[r2SCAN+SOC] ZnSr2GeN (P-1, triclinic), neutral germanium vacancy, 30-atom cell: density of states within about 0.4 eV of the Fermi energy = 0.198 states/eV per atom
[HSEsol] Rh5NbSi (P4/mmm, tetragonal), neutral antisite rhodium on the niobium sublattice, 28-atom cell: density of states within about 0.4 eV of the Fermi energy = 0.618 states/eV per atom
[HSE] Co5Ag3 (P3m1), Au substituting for Ag (site 2 of 3), 16.7% Au (remark: doubtful: the cells may be in different spin or electronic states, so their differences needn't come from the stated change): density of states within about 0.4 eV of the Fermi energy = 0.309 states/eV per atom, spin polarization near EF = -26.54 %, net spin magnetic moment per cell = 20.6 Bohr magnetons, maximum local spin moment = 2.288 Bohr magnetons
[GGA-PBEsol] hP12-WB2 (P63/mmc, hexagonal), tellurium substitutional on boron (site 2 of 3), 1 in 32: density of states within about 0.4 eV of the Fermi energy = 0.306 states/eV per atom
[HSE12s] Sc2SbTe (P4/mmm, tetragonal), selenium substitutional on tellurium, 1 in 8: density of states within about 0.4 eV of the Fermi energy = 0.370 states/eV per atom
[GGA-PBEsol] MgTi3Co4 (R-3m): density of states within about 0.4 eV of the Fermi energy = 0.759 states/eV per atom, spin polarization near EF = 20.82 %, maximum local spin moment = 0.619 Bohr magnetons
[vdW-DF-C09] Zn5Au2Ca (Immm, orthorhombic), neutral antisite gold on the zinc sublattice (10-fold site), 24-atom cell: density of states within about 0.4 eV of the Fermi energy = 0.368 states/eV per atom
[HSEsol] Zr2Si (I4/mcm), Sb substituting for Si, 1 in 8: density of states within about 0.4 eV of the Fermi energy = 0.356 states/eV per atom
[r2SCAN+SOC] CuAuRh2Mg4 (R-3m, rhombohedral), cadmium substitutional on magnesium (14-fold site), 1 in 16: density of states within about 0.4 eV of the Fermi energy = 0.365 states/eV per atom
[BEEF-vdW] Ni7Pd3 (P-6m2, hexagonal): density of states within about 0.4 eV of the Fermi energy = 1.608 states/eV per atom, spin polarization near EF = -61.73 %, maximum local spin moment = 0.736 Bohr magnetons
[HSE] BaAu2GaSi (Cmme), Ag substituting for Au (4-fold site), 1 in 12: density of states within about 0.4 eV of the Fermi energy = 0.410 states/eV per atom
[r2SCAN+SOC] GeSi6C (Pmm2, orthorhombic): density of states within about 0.4 eV of the Fermi energy = 0.055 states/eV per atom
[r²SCAN] Co5Ni4Ag3 (Cm) (remark: doubtful: it relaxed to a cell whose proportions differ from the given one's by over 8%): density of states within about 0.4 eV of the Fermi energy = 0.883 states/eV per atom, spin polarization near EF = -67.59 %, maximum local spin moment = 2.099 Bohr magnetons
[r²SCAN] AgSeO3, neutral oxygen vacancy (3-fold site) in a sheet, 20-atom cell: density of states within about 0.4 eV of the Fermi energy = 0.365 states/eV per atom
[r²SCAN] IrBa8O2 (P-1, triclinic), neutral barium vacancy (4-fold site), 33-atom cell: density of states within about 0.4 eV of the Fermi energy = 0.832 states/eV per atom
[vdW-DF-C09] Zn8Ir4La (C2/m, monoclinic), indium substitutional on zinc (next to 4 Ir and 6 Zn), 1 in 16: density of states within about 0.4 eV of the Fermi energy = 0.419 states/eV per atom